At the r2SCAN+D3(BJ) level, an In-for-Hg substitution (In_Hg) in K2HgSnSe4 in I-42m, no. 121 (1 in 4) shows a substitution energy E_sub of -0.25 eV.

According to GAM, a Nb-for-Ta substitution (Nb_Ta) (site 1 of 2) in Ta3PbS6 in P6_3/mcm, no. 193 (1 in 12) has a substitution energy E_sub of -0.20 eV.

At the r2SCAN+rVV10 level, Pb substituting for Cr in CrGaSe3 in Cc (1 in 6) shows a substitution energy E_sub of 1.77 eV.

At the PET-OMat-S+D3(BJ) (machine-learned potential) level, a Co-for-In substitution (Co_In) in CuAu-ordered CuInS2 (1 in 8) shows a substitution energy E_sub of 0.99 eV.